Simulation summary

tantalum in Im-3m by r²SCAN -> cell parameter a 3.305 Å, density 16.65 g/cm3, mean distance to the closest neighbouring atom 2.862 Å, Ta–neighbour distance averaged over the 8 closest atoms 2.862 Å [experiment: a = 3.298 Å (bcc, 298 K, X-ray diffraction), density = 16.69 g/cm³ (bcc, 293 K)]